First-principles data

[DFT-r2SCAN] Zn₇Cu₂Zr₃ (space group #166): Zr-4d N(EF) per eV per Zr atom = 1.07, Cu-3d N(EF) per eV per Cu atom = 0.099, Zn-3d N(EF) per eV per Zn atom = 0.013
[DFT-r2SCAN] Pt₄Pd₅ (space group #139): Pd-4d N(EF) per eV per Pd atom = 1.39, Pt-5d N(EF) per eV per Pt atom = 1.23
[DFT-r2SCAN] ThNi2Sn2 (space group P4/nmm): Th-6d N(EF) per eV per Th atom = 0.47, Th-5f N(EF) per eV per Th atom = 0.23, Ni-3d N(EF) per eV per Ni atom = 0.42, Sn-5s N(EF) per eV per Sn atom = 0.036, Sn-5p N(EF) per eV per Sn atom = 0.25
[DFT-r2SCAN] PtPd₆Ni (space group #123): Ni-3d N(EF) per eV per Ni atom = 1.61, Pd-4d N(EF) per eV per Pd atom = 1.06, Pt-5d N(EF) per eV per Pt atom = 1.15
[DFT-r2SCAN] NiVAs (space group #62): V-3d N(EF) per eV per V atom = 0.76, Ni-3d N(EF) per eV per Ni atom = 0.32, As-4s N(EF) per eV per As atom = 0.011, As-4p N(EF) per eV per As atom = 0.098
[DFT-r2SCAN] BaAu2Si (space group I-42d): Ba-5d N(EF) per eV per Ba atom = 0.093, Au-5d N(EF) per eV per Au atom = 0.016, Si-3p N(EF) per eV per Si atom = 0.11
[DFT-r2SCAN] Sn₂Ga₂Ag₃ (space group #2): Ag-4d N(EF) per eV per Ag atom = 0.050, Ga-4s N(EF) per eV per Ga atom = 0.084, Ga-4p N(EF) per eV per Ga atom = 0.37, Sn-5s N(EF) per eV per Sn atom = 0.071, Sn-5p N(EF) per eV per Sn atom = 0.43
[DFT-r2SCAN] AuTmGe (space group #186): Tm-5d N(EF) per eV per Tm atom = 0.18, Au-5d N(EF) per eV per Au atom = 0.030, Ge-4s N(EF) per eV per Ge atom = 0.007, Ge-4p N(EF) per eV per Ge atom = 0.044
[DFT-r2SCAN] AlPtRhHf (space group #119): Hf-5d N(EF) per eV per Hf atom = 0.16, Rh-4d N(EF) per eV per Rh atom = 0.19, Pt-5d N(EF) per eV per Pt atom = 0.10, Al-3p N(EF) per eV per Al atom = 0.13
[DFT-r2SCAN] Ag₅MgY₂ (space group #139): Y-4d N(EF) per eV per Y atom = 0.92, Ag-4d N(EF) per eV per Ag atom = 0.042
[DFT-r2SCAN] Pd₈Cr₂Ge (space group #71): Cr-3d N(EF) per eV per Cr atom = 1.65, Pd-4d N(EF) per eV per Pd atom = 0.45, Ge-4s N(EF) per eV per Ge atom = 0.071, Ge-4p N(EF) per eV per Ge atom = 0.27
[DFT-r2SCAN] Ru5Pt (space group P-62m): Ru-4d N(EF) per eV per Ru atom = 0.73, Pt-5d N(EF) per eV per Pt atom = 0.46
[DFT-r2SCAN] Ni3Zn (space group Pm-3m): Ni-3d N(EF) per eV per Ni atom = 0.65, Zn-3d N(EF) per eV per Zn atom = 0.020
[DFT-r2SCAN] CuRhGe₂ (space group #26): Rh-4d N(EF) per eV per Rh atom = 0.37, Cu-3d N(EF) per eV per Cu atom = 0.10, Ge-4s N(EF) per eV per Ge atom = 0.063, Ge-4p N(EF) per eV per Ge atom = 0.23
[DFT-r2SCAN] La15FeGe9 (space group P63mc): La-5d N(EF) per eV per La atom = 0.84, La-4f N(EF) per eV per La atom = 0.065, Fe-3d N(EF) per eV per Fe atom = 0.26, Ge-4s N(EF) per eV per Ge atom = 0.010, Ge-4p N(EF) per eV per Ge atom = 0.15
[DFT-r2SCAN] Pt₈LaSr₃ (space group #160): Sr-4d N(EF) per eV per Sr atom = 0.48, La-5d N(EF) per eV per La atom = 0.97, La-4f N(EF) per eV per La atom = 0.089, Pt-5d N(EF) per eV per Pt atom = 0.64
[DFT-r2SCAN] CaRu2AsP (space group I4mm): Ca-3d N(EF) per eV per Ca atom = 0.14, Ru-4d N(EF) per eV per Ru atom = 0.33, As-4s N(EF) per eV per As atom = 0.027, As-4p N(EF) per eV per As atom = 0.15, P-3p N(EF) per eV per P atom = 0.12
[DFT-r2SCAN] Sr2Ir2Zn3Ga (space group Cm): Sr-4d N(EF) per eV per Sr atom = 0.51, Ir-5d N(EF) per eV per Ir atom = 0.51, Zn-3d N(EF) per eV per Zn atom = 0.013, Ga-4s N(EF) per eV per Ga atom = 0.058, Ga-4p N(EF) per eV per Ga atom = 0.63
[DFT-r2SCAN] Zn₃RbF₉ (space group #191): Zn-3d N(EF) per eV per Zn atom = 0.49, F-2p N(EF) per eV per F atom = 0.35
[DFT-r2SCAN] GaRh₄Sc₅ (space group #123): Sc-3d N(EF) per eV per Sc atom = 0.28, Rh-4d N(EF) per eV per Rh atom = 0.26, Ga-4s N(EF) per eV per Ga atom = 0.036, Ga-4p N(EF) per eV per Ga atom = 0.23
[DFT-r2SCAN] ZrYGe (space group #129): Y-4d N(EF) per eV per Y atom = 0.74, Zr-4d N(EF) per eV per Zr atom = 0.96, Ge-4s N(EF) per eV per Ge atom = 0.007, Ge-4p N(EF) per eV per Ge atom = 0.18
[DFT-r2SCAN] Sc5Sn2Sb2 (space group Cmce): Sc-3d N(EF) per eV per Sc atom = 0.90, Sn-5s N(EF) per eV per Sn atom = 0.007, Sn-5p N(EF) per eV per Sn atom = 0.090, Sb-5s N(EF) per eV per Sb atom = 0.004, Sb-5p N(EF) per eV per Sb atom = 0.038
[DFT-r2SCAN] BiGa₃In₄Ba₂ (space group #115): Ba-5d N(EF) per eV per Ba atom = 0.22, In-5s N(EF) per eV per In atom = 0.078, In-5p N(EF) per eV per In atom = 0.26, Ga-4s N(EF) per eV per Ga atom = 0.046, Ga-4p N(EF) per eV per Ga atom = 0.28, Bi-6s N(EF) per eV per Bi atom = 0.067
[DFT-r2SCAN] In₂NiMg₈ (space group #71): Ni-3d N(EF) per eV per Ni atom = 0.29, In-5s N(EF) per eV per In atom = 0.066, In-5p N(EF) per eV per In atom = 0.67
[DFT-r2SCAN] FeMnCuTe₄ (space group #91): Cu-3d N(EF) per eV per Cu atom = 0.19, Mn-3d N(EF) per eV per Mn atom = 0.25, Fe-3d N(EF) per eV per Fe atom = 0.50, Te-5s N(EF) per eV per Te atom = 0.013, Te-5p N(EF) per eV per Te atom = 0.49
[DFT-r2SCAN] SnAu₇Ba₂ (space group #115): Ba-5d N(EF) per eV per Ba atom = 0.38, Au-5d N(EF) per eV per Au atom = 0.090, Sn-5s N(EF) per eV per Sn atom = 0.039, Sn-5p N(EF) per eV per Sn atom = 1.01
[DFT-r2SCAN] Ga₃Rh₂Mg₂ (space group #12): Rh-4d N(EF) per eV per Rh atom = 0.37, Ga-4s N(EF) per eV per Ga atom = 0.051, Ga-4p N(EF) per eV per Ga atom = 0.33
[DFT-r2SCAN] Ca6Ir5Al7 (space group P63/mcm): Ca-3d N(EF) per eV per Ca atom = 0.48, Ir-5d N(EF) per eV per Ir atom = 0.62, Al-3p N(EF) per eV per Al atom = 0.73
[DFT-r2SCAN] SnZn₃Au₄Ca₂ (space group #115): Ca-3d N(EF) per eV per Ca atom = 0.50, Au-5d N(EF) per eV per Au atom = 0.067, Zn-3d N(EF) per eV per Zn atom = 0.007, Sn-5s N(EF) per eV per Sn atom = 0.035, Sn-5p N(EF) per eV per Sn atom = 0.54
[DFT-r2SCAN] Al₃ReCe₂ (space group #194): Ce-5d N(EF) per eV per Ce atom = 0.38, Ce-4f N(EF) per eV per Ce atom = 1.26, Re-5d N(EF) per eV per Re atom = 0.38, Al-3p N(EF) per eV per Al atom = 0.12
[DFT-r2SCAN] TiNb (space group P21/m): Ti-3d N(EF) per eV per Ti atom = 1.40, Nb-4d N(EF) per eV per Nb atom = 1.06
[DFT-r2SCAN] LaFeGe (space group P4/nmm): La-5d N(EF) per eV per La atom = 0.87, La-4f N(EF) per eV per La atom = 0.077, Fe-3d N(EF) per eV per Fe atom = 0.78, Ge-4s N(EF) per eV per Ge atom = 0.006, Ge-4p N(EF) per eV per Ge atom = 0.11